Simulation summary

Ag2LiSbS4 (space group I-4)
functional: LAK
calculated widest gap near the Fermi level: 1.409 eV
calculated gap between filled and empty levels: 1.409 eV